compound; system; theory; remark; projection of the CBM state onto Mn [%]; minority-minus-majority spin splitting of the conduction band minimum (CBM) [eV]
SnO2 (tetragonal, P42/mnm) with 4.17% Mn occupancy of the Sn site (1.1×10²¹ cm⁻³); periodic neutral impurities, r2SCAN lattice of the undoped host, spin-orbit coupling neglected; r2SCAN; not checked against measurements; 2.4; 0.018